Sr2InSbO6 (110) surface (space group P21/c, No. 14) | r2SCAN | surface energy σ 1.3 J m-2
Ga8SbBr8Cl7 (space group P2, No. 3) | rev-vdW-DF2 | volumetric mass density 3.61 g cm⁻³
NaTa4Ni20Cu4Te4 (space group P4/mmm, No. 123) | r2SCAN | volumetric mass density 9.12 g cm⁻³ | energy relative to competing phases 10 meV atom⁻¹ | cohesive energy per atom 4.81 eV per atom | total DOS at the Fermi energy 0.29 per eV per atom
Pt4Ga3I (space group P4/mmm) | r²SCAN+rVV10 | formation energy from the elements -0.3 eV per atom
RbNa2LiSc4O8 (space group R3m, No. 160) | HSE06 | formation energy from the elements -2.9 eV per atom
Zr4AgSe2 (space group I4/mmm, No. 139) | r2SCAN | bulk modulus B_0 54 GPa
TlSr2InV2O10 (space group P-1) | r2SCAN | formation energy from the elements -2.5 eV per atom
BaSi2O5 (space group Pnma, No. 62) | r2SCAN | stabilisation energy of the self-trapped hole relative to the delocalised hole 1.08 eV | hole polaron level above the VBM 2.57 eV
BaAgCuSe2 (space group Pnma), (410) surface, slab: large | the study of adsorption in HSE06 (starting from r²SCAN's structures) | ΔE_ads(CO) at the HSE06 level -0.49 eV
LaBiOS2 (space group P21/m, No. 11) | r2SCAN | magnetization M 0.0 μB per atom
SrY2Sc2Si2S (space group P4/mmm, No. 123) | r2SCAN (remark: the magnetic order is undecided) | largest local moment 0.22 μ_B | saturation magnetisation μ_0M_s 0.07 T | magnitude of the spin polarization at the Fermi level 51 % | ferromagnetic stabilization energy relative to the lowest competing magnetic order 3 meV per magnetic atom
RaHf2N3 (space group P-3m1, No. 164) | r2SCAN | volumetric mass density 11.72 g cm⁻³ | energy relative to competing phases 128 meV atom⁻¹ | cohesive energy per atom 6.25 eV per atom | total DOS at the Fermi energy 0.21 per eV per atom
ScNb2Tc2 (110) surface (space group I4/mmm, No. 139) | r2SCAN | E_vac − E_F 4.4 eV
KNaPd2P4 (space group P-1, No. 2) | r2SCAN | volumetric mass density 4.49 g cm⁻³ | cohesive energy per atom 3.43 eV per atom
Mn2CoSn3 (space group Cmmm), (001) surface | r2SCAN | surface energy σ 0.9 J m-2
Co2Ir (space group P-3m1, No. 164) | r2SCAN | formation energy from the elements 0.1 eV per atom
BeSe (10-11) surface (space group R3m, No. 160) | r2SCAN | surface energy σ 0.7 J m-2
Sr7Cu16PdO24 (space group Pmm2, No. 25) | r²SCAN+U | magnetization M 0.0 μB per atom
Li3Ga4Se8 (space group P-4, No. 81) | r²SCAN+rVV10 | elastic shear modulus 9 GPa | Young modulus 25 GPa
ZrW3N6 (space group P63/mcm, No. 193), V(N)⁰ defect, in the nitrogen-rich limit | r2SCAN | energy of formation 1.2 eV
BaBeO2 (space group Fmmm, No. 69) | r2SCAN | volumetric mass density 4.62 g cm⁻³ | energy relative to competing phases 124 meV atom⁻¹ | cohesive energy per atom 5.67 eV per atom
MoGaGe (space group P6122) | r2SCAN | bulk modulus B_0 174 GPa
Al2SnF8 (space group P2/c, No. 13) | r2SCAN | magnetization M 0.0 μB per atom
Cs5RbPtTe2 (space group Pnma, No. 62) | r²SCAN+rVV10 | magnetization M 0.0 μB per atom
Er6Cu6BeSi5 (2-1-12) surface (space group P31m, No. 157) | r2SCAN | surface energy σ 1.4 J m-2
K3MoO5 (space group P63mc, No. 186) | r²SCAN+U | largest local moment 0.88 μ_B | saturation magnetisation μ_0M_s 0.00 T | ferromagnetic stabilization energy relative to the lowest competing magnetic order -93 meV per magnetic atom
TaBC (space group Cmcm, No. 63), single copper impurity atom | r2SCAN | ΔH_sol(Cu on B site) 2.23 eV | solution energy of Cu on the B site at saturation 2.23 eV | relaxation volume of Cu on the B site 8.4 Å^3
K2Pd3Se4 (space group Fmmm, No. 69) | HSE06 | calculated electronic band gap 1.5 eV
Li2Ba2AsP (space group Pmmn) | HSE06 | calculated electronic band gap 1.6 eV
YCoNi3B (space group P6/mmm, No. 191) | r2SCAN | volume per atom 12 Å^3/atom
Al3(NH)(NH2)N2 (space group P21, No. 4) | HSE06 | calculated electronic band gap 4.9 eV
Be2CdGe5As2Te2 (space group P-4m2, No. 115), V(Ge)⁰ defect | r²SCAN+rVV10 | total magnetic moment change ΔM upon vacancy formation 0.00 μ_B